amorphous Al2O3 on amorphous InGa3Zn2O8, O atom (bonded to 1 H at 1.00 Å, 1 Ga at 1.84 Å and 1 Zn at 2.02 Å; bonded to the added H; 0.7 Å into the amorphous InGa3Zn2O8 from the interface) at N on O's site with added H (charge +4; spin moment 2 μB; 0.4 Å into the amorphous InGa3Zn2O8 from the interface) in a stack / DFT-HSE06 (remark: one small model of the interface; includes a wider rearrangement of the stack; an unsure alignment) / intrinsic-atomic-orbital (IAO) charge of O (ground state) -0.86 e
amorphous HfO2/amorphous In2O3 heterostructure, O atom (bonded to 1 H at 1.00 Å, 1 Hf at 2.22 Å and 2 In at 2.31 to 2.35 Å; bonded to the added H; 0.7 Å into the amorphous In2O3 from the interface) at interstitial H (charge +1; 1.0 Å into the amorphous In2O3 from the interface) in a stack / DFT-HSE06 (remark: one small model of the interface) / intrinsic-atomic-orbital (IAO) charge of O (ground state) -0.80 e
film of Hf0.5Zr0.5O2 on SiO2-covered Si(001), O atom (bonded to 1 Si at 1.66 Å, 1 Hf at 2.16 Å and 1 Zr at 2.20 Å; 2.8 Å from the defect's centre; 0.8 Å into the amorphous SiO2 from the SiO2/Hf0.5Zr0.5O2 interface nearest the channel's lower face) at an O vacancy (charge +1; spin moment 1 μB; 0.1 Å into the amorphous SiO2 from the SiO2/Hf0.5Zr0.5O2 interface nearest the channel's lower face) in a stack / DFT-HSE06 (remark: one small model of the interface) / intrinsic-atomic-orbital (IAO) charge of O (ground state) -0.85 e
SiO2-capped Si0.5Ge0.5(001) pseudomorphically strained to silicon, O atom (bonded to 2 Si at 1.63 to 1.65 Å with an angle of 132°; 3.3 Å from the defect's centre; 1.8 Å into the amorphous SiO2 from the interface) at an O vacancy (charge 0; 0.4 Å into the Si0.5Ge0.5 from the interface) in a stack / DFT-HSE06 (remark: one small model of the interface; the alloy is an ordered stand-in) / intrinsic-atomic-orbital (IAO) charge of O (ground state) -0.91 e
Al2O3 on Si(001), O atom (bonded to 3 Al at 1.79 to 1.98 Å; 2.0 Å from the defect's centre; 2.5 Å into the amorphous Al2O3 from the interface) at an O vacancy (charge +2; 3.8 Å into the amorphous Al2O3 from the interface) in a stack / DFT-HSE06 (remark: one small model of the interface; includes a wider rearrangement of the stack; an unsure alignment) / intrinsic-atomic-orbital (IAO) charge of O (ground state) -0.89 e
amorphous SiO2/amorphous InGaZnO4 heterostructure, O atom (bonded to 1 O at 1.46 Å, 1 Zn at 2.13 Å, 1 Ga at 2.25 Å and 1 In at 2.35 Å; bonded to the added O; 3.3 Å into the amorphous InGaZnO4 from the interface) at interstitial O (charge 0; 3.2 Å into the amorphous InGaZnO4 from the interface) in a stack / DFT-HSE06 (remark: one small model of the interface; includes a wider rearrangement of the stack) / intrinsic-atomic-orbital (IAO) charge of O (ground state) -0.55 e